formula  symmetry  case  theory  remark  result
periodic bulk crystal of PdCl2  Pnnm  etch reaction PdCl2(s) + CF3COOH(g) → PdCl(CF3COO)(g) + HCl(g)  HSE06-D3(BJ)//r2SCAN+rVV10  only r2SCAN+rVV10 has a lab check's verdict  overall reaction energy, normalized per atom removed 3.27 eV
cubic diamond (carbon)  -  molybdenum at a substitutional site, charge 0, spin 1, about Td symmetry, nucleus: C with 4 C at 1.53 to 1.55 Å, 4.38 Å from the atom with the most spin, mean of 12 alike  DFT-HSE06  -  isotropic ¹³C hyperfine coupling constant 0.63 MHz; b(¹³C) (where A∥ = a + 2b) 0.22 MHz; N↑ − N↓ in the atom's Voronoi cell 0.000 electrons
Mo on the Ni site at the (101) twin boundary in MnP-type NiSi  -  one solute atom per 1.01 nm²  DFT-PBEsol  not checked against measurements  minimum segregation energy over all sites, relative to a substitutional site in bulk NiSi (negative if bound) -0.12 eV
Co/Ag(111) (single adatom, B step, triangular microfacet)  -  -  RPBE  the same calculation in r2SCAN+rVV10 missed its lab check on metal adatoms  E_ads at the step foot (vs. free atom, negative = bound) -2.449 eV
Sn(NMe2)4 adsorbed on GaN(0001), with OH on three in four of the top Ga atoms and H2O on the rest  -  coverage 0.95 per nm², intact  ωB97M-V//r2SCAN+rVV10  not checked against measurements; the slab has an unscreened polarization field; the surface is metastable, as it has a lower form  adsorption energy, negative when adsorption is favourable -1.01 eV
rutile tin dioxide  -  rhodium substituting for tin, in its lowest form at each charge  DFT-r2SCAN  not checked against measurements  acceptor ionization energy (0/−1) 1.65 eV; pressure coefficient of ε(0/-1) − E_V 17 meV/GPa; d(E_C − E_T)/dp, 0/-1 level 36 meV/GPa
Ru replacing Al at the coincidence interface of RhAl(110) with O-terminated α-quartz SiO2(0001)  -  substituting on the most open Al site, one solute atom per 1.25 nm², matched at 10:6 surface cells, rotated by 0°, SiO2 strained by 0.9% and -1.1%  DFT-r2SCAN  not checked against measurements; an idealized interface, with no sites tried inside the SiO2; the partner has distorted  energy change on moving the solute from a substitutional site in bulk RhAl to the segregation site -0.09 eV
hydroxylated α-Al2O3(0001) surface with 15.3 bridging OH groups per nm²  -  C atom (in a molecule with no bond to the surface; bonded to 3 H and C) of intact adsorbed SiMe3(OEt), coverage 0.73 per nm²  r2SCAN ΔSCF on r2SCAN+rVV10 geometries  not checked against measurements  core-level C 1s binding-energy shift (relative to C bonded to 3 H and C in gaseous SiMe3(OEt)) -0.82 eV; initial-state part of the C 1s shift (relative to C bonded to 3 H and C in gaseous SiMe3(OEt)) 0.14 eV; final-state (screening) part of the C 1s shift (relative to C bonded to 3 H and C in gaseous SiMe3(OEt)) -0.96 eV
α-cristobalite SiO2(101) with a single-silanol density of 4.9 nm⁻²  -  reaction O-GaEt(OH)* + H2O → O-Ga(OH)2* + C2H6 (co-reactant's ligand exchange; following O-H* + GaEt3 → O-GaEt2* + C2H6 and then O-GaEt2* + H2O → O-GaEt(OH)* + C2H6; the grafted Ga is bonded to one O and one OH of the surface), 1.63 nm² cell  transition-state theory on RPBE//r2SCAN+rVV10  r2SCAN+rVV10 missed its lab check on barriers; a higher saddle may lie on the way  log10(k/s⁻¹) from the adsorbed state at 400 °C -0.6
monoclinic HfO2  P21/c  Lu on Hf's site next to Ti on Hf's site, in its lowest form at each charge  DD-r2SCAN  not checked against measurements  charge-state -1 relaxation volume, Fermi level pinned to the valence band edge 1.6 Å^3; relaxation volume at charge -1, Fermi level at the bottom of the conduction band 0.4 Å^3; rate of change of the formation energy with equibiaxial tensile strain in (001), charge -1, Fermi level at the top of the valence band 1 meV/%; strain coefficient of the formation energy for uniaxial stress along [100], tension positive, charge state q = -1, E_F = VBM -45 meV/%
aqueous HF + H3O⁺ attack on the Si-H bond of the SiGe model cluster SiH(GeH3)2-H  -  3 further explicit waters, etchant at 1 mol/L, its parts already together, direct path with no adduct  r2SCAN-D4/SMD//B3LYP-D4  this method missed its lab check; the change with temperature is unreliable  log10 of the per-bond transition state theory rate in s⁻¹ at 80 °C with 1 M preformed etchant complex -1.9
Cu(P(CH3)3)(acac) adsorbed on Al-terminated θ-CuAl2(001) precovered with 15.9 Al per nm²  -  1.83 nm² cell, acac: acetylacetonate  RPBE//rev-vdW-DF2  the same calculation in rev-vdW-DF2 missed its lab check on clean surfaces; an adsorbed state may be short-lived; a bond is so stretched that an adsorbate may be little more than its pieces; the clean surface was searched harder than the layer; it binds differently on the clean surface  change in adsorption energy relative to the clean surface (positive = weaker binding) 1.01 eV
Ge-substituted InSb (F-43m, 1.56% Ge occupancy on the Sb site, 2.3×10²⁰ cm⁻³)  -  periodic array of neutral dopants, at the undoped r2SCAN+rVV10 lattice, no spin-orbit coupling  DFT-r2SCAN  the same calculation in HSE06 missed its lab check  increase in the optical absorption threshold energy 0.236 eV; hole optical effective mass 0.367 m_e; unscreened free-carrier plasma energy 0.920 eV
near-interfacial B atom occupying one C site in a stack of SiO2 on the polar planes of 4H-SiC  -  3.8 Å into the 4H-SiC from interface 1, the Si face, (0001), of 4H-SiC against SiO2  HISS  one site in one model; shallow levels aren't counted  lowest-formation-energy charge state with the Fermi level at the valence band edge of 4H-SiC 1 e; q at E_F = E_CBM (4H-SiC) -1 e
AlN(10-10), with one NH2 on each top Al and one H on each top N  -  band of the antisymmetric Hf-N stretch of NH2 bonded to Hf (mixed with the torsion of NH2 bonded to Al; wag of NH2 bonded to Al; one mode per cell) at the reacting site after the step N-H* + N-Hf(NH2)3* → (N)2Hf(NH2)2* + NH3 (earlier: HfCl4 binds at N-H and loses Cl as HCl, then NH3 replaces the grafted group's Cl with NH2, releasing HCl (three times)), 0.9 nm² cell  DFT-PBEsol  not checked against measurements; the product may have lower forms; rough, from few k-points  absolute IR intensity A per cell (E ∥ surface, both directions summed) 25 km/mol
reaction Rh(cod)(Cp)* → Rh(Cp)* + cod* on Rh(211) precovered with 11.2 H per nm²  -  1.78 nm² cell, cod: 1,5-cyclooctadiene  harmonic transition-state theory on rev-vdW-DF2  this method missed its lab check on clean surfaces' barriers; an adsorbate's ring lies on the surface, and has nearly left its metal; DFT didn't follow the whole path; may be too fast, as any rise to the separated fragments isn't counted  lg(k_fwd/s⁻¹) at 200 °C -4.5; lg(k_fwd/s⁻¹) at 300 °C -1.4; lg(k_fwd/s⁻¹) at 400 °C 0.8
the reaction SiBrCl* → SiBr* + Cl* on Mo/Si-terminated tetragonal MoSi2(110)  -  -  rev-vdW-DF2  the saddle is mainly another motion than the bond's breaking  breaking Cl-Si bond distance at the TS 2.17 Å; abs(ν_imag) at the TS, rigid slab 33 cm-1; q_ads(TS), net Bader charge -0.42 e; ZPVE correction to the forward barrier height -0.02 eV
gaseous Zr(O)H2  -  name: dihydridooxozirconium  G0W0@ωB97X-D3(BJ)//ωB97X-D3(BJ)  not checked against measurements  E_B of occupied level 7 (numbered from the HOMO, degenerate levels grouped) 38.3 eV
O vacancy in the interfacial region of orthorhombic HfO2(100) on amorphous SiO2  -  4.5 Å into the orthorhombic HfO2 from interface 2, at a site bonded to 3 Hf  DFT-HSE06  one site in one model  spin-only total magnetic moment of the supercell, charge state -2 0.00 μ_B; minimum Hf–Hf distance across the vacancy (q = -2) 3.29 Å
F-terminated m-ZrO2(-111) (18.0 F nm⁻²)  -  reaction Zr* + NH3(g) → Zr(NH3)* at a top Zr atom (originally bonded to 6 F; already out on the surface, 6.4 Å from its lattice site), in a rebuilt form of the surface, 1.33 nm² cell  rev-vdW-DF2//r2SCAN+rVV10  not checked against measurements; includes a rearrangement of the surface; the surface has many rebuilt forms, and lower ones may exist; the surface is metastable, as it has a lower form  reaction energy ΔE for taking up the ligand -1.05 eV
bilayer of H-WSTe (Te-W-S from the bottom) on H-WSTe (S-W-Te from the bottom) in AbA AcA stacking  -  sites lettered from the bottom, anions in capitals  r2SCAN+rVV10  not checked against measurements  E − E(AbA BaB) 78.15 meV per unit cell; interlayer separation measured between the facing planes of atoms 4.238 Å
tetragonal (P42/nmc) Hf0.5Zr0.5O2 with Sr on 6.25% of the cation sites and W on 6.25% of the cation sites  -  stress-free, one quasi-random Hf14Zr14Sr2W2O64 cell  r2SCAN+rVV10  the tetragonal cell is distorted, and is tetragonal only on average  average QTAIM atomic charge of Sr 1.60 e; average QTAIM atomic charge of Hf 2.73 e; average QTAIM atomic charge of Zr 2.69 e; average QTAIM atomic charge of W 3.13 e; average QTAIM atomic charge of O -1.34 e
clean (001) surface of anatase TiO2 with 3.1 O nm⁻² exchanged for F at a ratio of 2 F per O  -  1.28 nm² cell  r2SCAN+rVV10  from a provisional projection; the starting surface has a lower form  initial-state average ICOHP of the back bonds to O left unbroken, for surface Ti that gains 1 added F neighbours -4.59 eV; bond-averaged ICOHP for intact back bonds from surface Ti with 1 added F to neighboring O, after modification -4.67 eV
CuAu-ordered GaAlAs2  P-4m2  interstitial Pd, an ordered alloy  r2SCAN with HSE06 band edges  a lower state may be missing  E_ZPL (electron capture, initial charge +1) 1.68 eV; structural relaxation energy after a defect of charge +1 captures an electron 0.24 eV; FWHM at 300 K of the luminescence from electron capture by a centre of charge +1 0.27 eV
the reaction CH2CCHC* → CHCCHC* + H* on Si-terminated HfSi(210) (axes b < c < a)  -  -  harmonic transition-state theory on RPBE//rev-vdW-DF2  -  lg(k_fwd/s⁻¹) at 200 °C -1.2; lg(k_fwd/s⁻¹) at 300 °C 1.3; lg(k_fwd/s⁻¹) at 400 °C 3.1; common logarithm of the rate constant of the back reaction in s⁻¹ per site, at 300 °C and unit coverages 6.8
Mn at the Σ5(001) twist GB in fcc Ir  -  substituting for Ir, 1.35 solute atoms per nm²  DFT-r2SCAN  -  minimum Mn–Ir separation 2.76 Å; Bader charge of the Mn solute 1.04 e; GB expansion along the plane normal, referenced to the clean GB 0.00 Å; μ(Mn solute) 3.81 μ_B
amorphous In-Ga oxide (In:Ga = 3:1)  -  In atom (bonded to 5 O; 2.98 Å from the defect) at interstitial H (charge +1; as a hydroxyl; nearest metals Ga at 2.2 Å, In at 2.6 Å, In at 3.0 Å, Ga at 3.1 Å and In at 3.2 Å)  DFT-r2SCAN  such values missed their lab check, which had only other elements; a learned potential made the glass  C_Q(¹¹⁵In) 191 MHz; asymmetry parameter of the nuclear quadrupole interaction 0.35
OSG network (SiCOH) of composition Si32C16O48H32 whose bridging units are 25% CH2  -  reaction Si-O + H2S → Si-SH + H-O of one molecule with one Si-O bond, mean over 3 typical bonds  PBE0-D3(BJ) on r2SCAN+rVV10 geometries  barely checked against measurements; the glass is a bond-switching model; probably about 0.2 eV too low, to judge by coupled cluster on molecules; at some sites the attacked bond doesn't fully break  TS energy (relative to the isolated molecule and bare glass) 2.19 eV; ΔE‡ relative to the molecule's lowest minimum beside the bond 2.46 eV
molybdenum (110) with 0.5 monolayer of adsorbed oxygen in threefold hollow sites, forming a (2×1) superstructure  -  one impact of a neutral 50 eV Ar atom, incident along the normal, aimed at a point 0.1 Å from the highest Mo atom, on a line that passes 1.77 Å from O 1.1 Å above the top and 1.78 Å from O 1.1 Å above the top, slab at 0 K, depths below the host's highest atom, negative above it  r2SCAN molecular dynamics  one trajectory, not a mean  instantaneous separation r between the projectile and its nearest neighbour at 27.6 fs 1.90 Å; instantaneous separation r between the projectile and its nearest neighbour at 35.9 fs 2.62 Å; instantaneous separation r between the projectile and its nearest neighbour at 43.8 fs 2.81 Å; instantaneous separation r between the projectile and its nearest neighbour at 51.6 fs 2.96 Å; instantaneous separation r between the projectile and its nearest neighbour at 67.3 fs 3.18 Å; instantaneous separation r between the projectile and its nearest neighbour at 75.1 fs 3.46 Å
Al4Sb3As  P-43m  boron substituting for aluminum, an ordered alloy, in the growth that favours it most, with chemical potentials relative to the elements of -0.12 eV for B and -0.48 eV for Al  r2SCAN+rVV10 with HSE06 band edges  not checked against measurements  defect formation energy at the valence band maximum (q = 0) 1.75 eV; ΔH_f (E_F = E_VBM + E_g/2) 1.75 eV
Br adsorbed on clean Si(111)-2×2 (adatom and rest-atom structure), 11.7 atoms/nm²  -  1.53 nm² cell  HSE06//r2SCAN+rVV10  a rebuilt layer, which a real surface needn't reach; r2SCAN+rVV10 missed its lab check on level shifts; this coverage is unstable against its neighbours, or a lower structure was missed  valence band edge of the top half of the slab, referenced to the vacuum level -6.13 eV; local LUMO energy in the slab's upper half (vacuum level as zero) -4.58 eV
amorphous In-Ga oxide (In:Ga = 1:5)  -  In atom (bonded to 5 O; to 6 O without the defect; 2.50 Å from the defect) at an O vacancy holding one H (charge +1; as H on metal; the missing O was bonded to 1 In and 2 Ga; nearest metals Ga at 1.6 Å, Ga at 2.0 Å, In at 2.5 Å, Ga at 3.3 Å and Ga at 3.6 Å)  HSE06 on r2SCAN geometries  such values missed their lab check, which had only other elements; a learned potential made the glass; the sign means little, as η is near 1  C_Q(¹¹⁵In) -301 MHz